DFT results

Formula, Space group, Case, Method, Theoretical minimum direct energy gap [eV]
RbMgAs3O6, R3, -, DFT-r2SCAN, 4.213
strontium fluorotitanate (SrTiF6), R-3, -, DFT-HSE06, 7.139
Al4NP2Sb, P-4m2, -, DFT-HSE06, 0.797
InAl3P4, R3m, on the lattice of InAl3As4, DFT-HSE06, 2.190
Mg3GeS4, I-42m, -, DFT-HSE06, 2.789
Rb2CaCdAs2, P-4m2, -, r²SCANh, 1.480
HfSn4S3Se7, P3m1, -, rVV10, 0.441
YAgSSe, Cmm2, +2.25% strain applied along the [010] axis, MGGAC, 1.598